Computed values

[LAK] MgLaYAl in F-43m: D(E) averaged from about 0.2 eV below to about 0.2 eV above E_F = 0.551 states/eV per atom, average Fermi velocity = 3.618 10⁵ m/s
[sX-LDA] ScTa3Zr2 in P-62m, on the lattice of ScHf3Zr2: D(E) averaged from about 0.2 eV below to about 0.2 eV above E_F = 1.014 states/eV per atom
[DFT-r2SCAN] NiZn8 in I4/mmm, on the lattice of NiAg8: D(E) averaged from about 0.2 eV below to about 0.2 eV above E_F = 0.409 states/eV per atom
[DFT-r2SCAN] Ba2AuIn3 in Cm, at 8 GPa: D(E) averaged from about 0.2 eV below to about 0.2 eV above E_F = 0.641 states/eV per atom
[DFT-PBEsol] V6WMo in P4/mmm: D(E) averaged from about 0.2 eV below to about 0.2 eV above E_F = 1.383 states/eV per atom
[r2SCAN+rVV10] Zr2CoNi in P21/m, -0.5% biaxial strain in the (001) plane: D(E) averaged from about 0.2 eV below to about 0.2 eV above E_F = 0.808 states/eV per atom, elastic strain energy = 0.406 meV atom⁻¹, mean in-plane stress σ_∥ (positive = tensile) = -0.796 GPa
[LAK] ordered W0.75Mo0.25N in P-6m2: D(E) averaged from about 0.2 eV below to about 0.2 eV above E_F = 0.503 states/eV per atom
[BLYP] TiPdNiGa in F-43m, on the lattice of TiPdNiAl: D(E) averaged from about 0.2 eV below to about 0.2 eV above E_F = 0.847 states/eV per atom, average Fermi velocity = 2.851 10⁵ m/s, highest spin moment of any atom = 0.000 Bohr magnetons
[vdW-DF2] NbCuNi6 in Cmmm, -3% biaxial strain in the (001) plane, other dimensions held: D(E) averaged from about 0.2 eV below to about 0.2 eV above E_F = 0.868 states/eV per atom
[DFT-r2SCAN] BaRu2Sb2 in I4/mmm: D(E) averaged from about 0.2 eV below to about 0.2 eV above E_F = 0.334 states/eV per atom, unscreened plasma energy averaged over polarisation directions = 3.038 eV, unscreened plasma energy in the basal plane = 2.865 eV, Drude ħω_p (c-axis component) = 3.357 eV, direction-averaged ρλ = 28.90 10⁻¹⁶ Ω m², basal-plane resistivity scaling figure of merit (ρ_0λ) = 30.75 10⁻¹⁶ Ω m²
[OFR2] ZrPt5As in P4/mmm: D(E) averaged from about 0.2 eV below to about 0.2 eV above E_F = 0.390 states/eV per atom
[DFT-r2SCAN] SrPd2GeP in I4mm: D(E) averaged from about 0.2 eV below to about 0.2 eV above E_F = 0.422 states/eV per atom, unscreened plasma energy averaged over polarisation directions = 4.691 eV, unscreened plasma energy in the basal plane = 4.159 eV, Drude ħω_p (c-axis component) = 5.606 eV, direction-averaged ρλ = 14.52 10⁻¹⁶ Ω m², basal-plane resistivity scaling figure of merit (ρ_0λ) = 17.41 10⁻¹⁶ Ω m²
[r2SCAN+rVV10] HfTeSe in C2/m, at 6 GPa: D(E) averaged from about 0.2 eV below to about 0.2 eV above E_F = 0.124 states/eV per atom
[DFT-r2SCAN] Ti4IrAu in P4/mmm: D(E) averaged from about 0.2 eV below to about 0.2 eV above E_F = 0.439 states/eV per atom
[DFT-r2SCAN] YScSe2 in P4/mmm: D(E) averaged from about 0.2 eV below to about 0.2 eV above E_F = 0.572 states/eV per atom, average Fermi velocity = 6.683 10⁵ m/s, unscreened plasma energy averaged over polarisation directions = 6.048 eV, unscreened plasma energy in the basal plane = 6.051 eV, Drude ħω_p (c-axis component) = 6.040 eV, direction-averaged ρλ = 10.07 10⁻¹⁶ Ω m²
[DFT (LDA)] Pd2PtAg in P4/mmm: D(E) averaged from about 0.2 eV below to about 0.2 eV above E_F = 1.416 states/eV per atom, average Fermi velocity = 2.603 10⁵ m/s
[DFT-PBEsol] W2Nb3C5 in P-6m2: D(E) averaged from about 0.2 eV below to about 0.2 eV above E_F = 0.523 states/eV per atom, polycrystalline shear modulus in the Voigt-Reuss-Hill approximation = 175.2 GPa, polycrystalline Young's modulus (Hill) = 446.5 GPa, elastic stiffness c11 = 558.7 GPa, elastic stiffness c12 = 214.1 GPa, elastic stiffness c13 = 157.2 GPa
[N12] TaAu5 in P-62m: D(E) averaged from about 0.2 eV below to about 0.2 eV above E_F = 0.397 states/eV per atom
[r2SCAN+rVV10] CoCuAl2 in Cmme: D(E) averaged from about 0.2 eV below to about 0.2 eV above E_F = 0.105 states/eV per atom
[r2SCAN+rVV10] V2B3 in Cmcm, +3% uniaxial strain along [100], other dimensions held: D(E) averaged from about 0.2 eV below to about 0.2 eV above E_F = 0.400 states/eV per atom, elastic strain energy = 11.41 meV atom⁻¹, longitudinal stress in uniaxial tension (+) or compression (−) = 14.34 GPa
[DFT-r2SCAN] Nb5Cr in Cmmm, at 10 GPa: D(E) averaged from about 0.2 eV below to about 0.2 eV above E_F = 1.151 states/eV per atom
[DFT (LDA)] TiMoReS6 in Cm, at 3 GPa: D(E) averaged from about 0.2 eV below to about 0.2 eV above E_F = 0.200 states/eV per atom
[r2SCAN+rVV10] Pt3TeSSe4 in P3m1, -1% biaxial strain in the (0001) plane: D(E) averaged from about 0.2 eV below to about 0.2 eV above E_F = 0.179 states/eV per atom
[DFT-PBEsol] ZrVPb in I4/mmm: D(E) averaged from about 0.2 eV below to about 0.2 eV above E_F = 0.659 states/eV per atom, polycrystalline shear modulus in the Voigt-Reuss-Hill approximation = 44.91 GPa, polycrystalline Young's modulus (Hill) = 120.4 GPa, elastic stiffness c11 = 141.7 GPa, elastic stiffness c12 = 108.7 GPa, elastic stiffness c13 = 113.3 GPa
[DFT-HSE06] BaCu4Sb2 in Cmmm: D(E) averaged from about 0.2 eV below to about 0.2 eV above E_F = 0.323 states/eV per atom
[HISS] TiNbSi in I4mm: D(E) averaged from about 0.2 eV below to about 0.2 eV above E_F = 0.710 states/eV per atom, average Fermi velocity = 3.108 10⁵ m/s
[DFT-r2SCAN] Pb2Fe2OS2F2 in I4/mmm, at 4 GPa: D(E) averaged from about 0.2 eV below to about 0.2 eV above E_F = 0.225 states/eV per atom, highest spin moment of any atom = 3.396 Bohr magnetons
[MS1] Al3NPSb in P3m1 (remark: doubtful): D(E) averaged from about 0.2 eV below to about 0.2 eV above E_F = 0.187 states/eV per atom
[DFT-PBEsol] SbAl2B2As5 in R3m: D(E) averaged from about 0.2 eV below to about 0.2 eV above E_F = 0.408 states/eV per atom
[DFT (LDA)] SrRhGa in P4/nmm: D(E) averaged from about 0.2 eV below to about 0.2 eV above E_F = 0.303 states/eV per atom, polycrystalline shear modulus in the Voigt-Reuss-Hill approximation = 31.18 GPa, polycrystalline Young's modulus (Hill) = 77.75 GPa, elastic stiffness c11 = 113.7 GPa, elastic stiffness c12 = 39.72 GPa, elastic stiffness c13 = 29.70 GPa
[AM05+SOC] MgAuSn in F-43m, on the lattice of MgCuSn: D(E) averaged from about 0.2 eV below to about 0.2 eV above E_F = 0.307 states/eV per atom, average Fermi velocity = 10.19 10⁵ m/s
[DFT-HSE06] TiMo6 in R-3m, on the lattice of VMo6: D(E) averaged from about 0.2 eV below to about 0.2 eV above E_F = 0.419 states/eV per atom